DFT results

| Crystal | Space group | Case | Method | Result | experiment |
|---|---|---|---|---|---|
| W | - | - | r2SCAN | density of states within about 0.4 eV of the Fermi level 0.431 states/eV per atom; shear modulus (Hill average) 160.7 GPa; Young's modulus (Hill average) 412.8 GPa; elastic constant C11 553.1 GPa; elastic constant C12 203.2 GPa; elastic constant C44 151.8 GPa | shear modulus 160 GPa (bcc, polycrystal), Young's modulus 410 GPa (wire), C11 513 GPa (single crystal), C12 198 GPa (cubic, single crystal, 293 K), C44 160.8 GPa (bcc, 298 K) |
| ordered Ta₀.₅Nb₀.₅N | Pmm2, No. 25 | (2+2) SL | SevenNet-0 (machine-learned potential) | formation energy -0.94 eV/atom | - |